Calculated properties

Compound, Method, Remark, Energy of segregation from the corresponding site 5.1 Å deep to this site (negative if favorable) [eV]
ruthenium replacing one silicon atom in the outermost layer of the (0001) surface of Ti5Si3 terminated by silicon and titanium, r2SCAN+rVV10 on rescaled rev-vdW-DF2 geometries, "the same calculation in rev-vdW-DF2 missed its lab check on pure metals; the slab may have a lower magnetic state; reference state: run without spin, though it may be magnetic", -0.43